DFT results

heavily manganese-doped 3C-SiC (F-43m, doping concentration 1.5×10²¹ cm⁻³, 3.12% C-site substitution), periodic array of neutral dopants, at the undoped r2SCAN lattice, site symmetry m, no spin-orbit coupling by TASK on r²SCAN geometries (remark: not checked against measurements; another form is close in energy, and other methods may prefer it) -> shift on doping of the fourth-lowest level into which the valence band edge splits (minority spin) 0.539 eV, spectral weight of the fourth-lowest level into which the valence band edge splits (minority spin) 13 %
Ge:O (Fd-3m, [O] = 3.4×10²⁰ cm⁻³, 0.781% of Ge sites), periodic array of neutral dopants, at the undoped r2SCAN lattice, site symmetry mm2, no spin-orbit coupling, conduction band edge taken at L by r2SCAN (remark: not checked against measurements; another form is close in energy, and other methods may prefer it; its carriers are neither clearly free nor bound; the valence band edge is ill-defined) -> shift on doping of the fourth-lowest level into which the valence band edge splits 0.327 eV, spectral weight of the fourth-lowest level into which the valence band edge splits 15 %